Computed values

r2SCAN with semicore states gives an O atom (bonded to 3 In at 2.07 to 2.13 Å) (the higher in coupling of 2 such) in In2O3 (amorphous) (non-defective cell, melt-quench realization 2) (remark: such values missed their lab check; a learned potential made the glass) a ¹⁷O quadrupolar coupling constant C_Q of 5.72 MHz.
HSE06 gives a carbon vacancy defect complexed with aluminum replacing silicon in 4H-SiC (4H polytype, charge -2, spin 1/2, on the hexagonal site of Si and the quasi-cubic site of C, about Cs symmetry, nucleus: Al with 3 C at 2.05 to 2.11 Å and 1 Si at 2.64 Å, part of the defect, 2.74 Å from the atom with the most spin) (remark: the isotropic part lacks core polarization) a smallest-magnitude principal value of the ²⁷Al hyperfine tensor of -11.7 MHz, an aluminum-27 A-tensor principal value ranked second by magnitude of -22.8 MHz and a principal ²⁷Al hyperfine coupling of largest magnitude of -27.8 MHz.
rev-vdW-DF2//r2SCAN+rVV10 predicts that an inhibitor layer of diethyl disulfide (bound by Et2S2 → 2 C2H5S*) on bare ruthenium(0001) (1.57 nm² surface unit cell) (remark: r2SCAN+rVV10 missed its lab check on layers' densities and losses) has a saturated surface coverage, with filling stopped when sites run out or the energy gain per further molecule is more than 2.2 eV below that of the first of 2.5 molecules per nm².
HSE06 ΔSCF on r2SCAN geometries predicts that the hydrogen interstitial complexed with the hydrogen interstitial in cubic Y2O3 (charge 0, atom: O with 1 H at 0.99 Å, 4 Y at 2.36 to 2.64 Å and 1 O at 2.79 Å, 1.0 Å from the defect) (remark: such values missed their lab check) has an O 1s BE shift vs. pristine crystal of 2.52 eV.
ωB97M-V//ωB97X-D3(BJ) predicts that dissociative ionization of gaseous NiO(OH) into Ni(OH) + O⁺ + 2 e⁻ by electron impact (remark: not checked against measurements) has a thermodynamic threshold (T = 0 K) of 17.48 eV.
LC-ωPBE-D3(BJ)/SMD//B3LYP-D4 gives the aqueous cleavage of the Ge-Ge bond of GeH2(GeH3)-GeH3 (a cluster model of germanium) by acid hydrolysis with H3O⁺ (3 additional explicit water molecules, 1 M etchant, direct pathway without adduct formation) (remark: this method missed its lab check; ωB97M-V's barriers for Ge and SiGe are far above those from measured etch rates) an activation free energy at 25 °C (largest rise from the reactants or any earlier minimum) of 201.2 kJ mol⁻¹ and a log10(k_Eyring/s⁻¹) per bond at 25 °C with 1 mol/L etchant of -22.5.
CCSD(T)//ωB97X-D3(BJ) predicts that the gas-phase dissociative ionization e⁻ + GeMeI → GeI + CH3⁺ + 2 e⁻ (remark: not checked against measurements) has a thermodynamic threshold (T = 0 K) of 12.42 eV.
a collision-limit estimate on ωB97M-V//PBE0-D3(BJ) gives the gas-phase reaction SiMe(OMe)3 → Si(OMe)3 + Me (remark: not checked against measurements) a log10 of the upper limit to the high-pressure-limit rate constant (s⁻¹) at 200 °C of -27.7, a log10 of the upper limit to the high-pressure-limit rate constant (s⁻¹) at 300 °C of -19.7 and a log10 of the upper limit to the high-pressure-limit rate constant (s⁻¹) at 400 °C of -14.1.